Cl diffusion along the coincidence interface of Rh(111) with N-terminated WC-type TaN(0001) (lattices matched 16:13 by surface cells, in-plane rotation 13.9°, TaN lattice strained to fit by 1.5% and 1.5%) was studied in RPBE (remark: the same calculation in r2SCAN missed its lab check; an idealized interface), where its energy barrier for migration along [-101] of the pair formed by Cl on a Rh site and a Rh vacancy equals 1.70 eV and its energy barrier for migration along [1-21] of the pair formed by Cl on a Rh site and a Rh vacancy equals 1.70 eV.
Cl diffusion along the coincidence interface of Rh(111) with β-Si3N4(0001) (matched at 25:3 surface cells, rotated by 30°, Si3N4 strained by 2% and 2%) was studied in RPBE (remark: the same calculation in r2SCAN missed its lab check; an idealized interface), where its energy barrier for migration along [-101] of the pair formed by Cl on a Rh site and a Rh vacancy equals 2.98 eV, its energy barrier for migration along [1-21] of the pair formed by Cl on a Rh site and a Rh vacancy equals 2.98 eV, its E_m^[-101] (Cl interstitial/interstitialcy) equals 2.59 eV and its E_m^[1-21] (Cl interstitial/interstitialcy) equals 2.59 eV.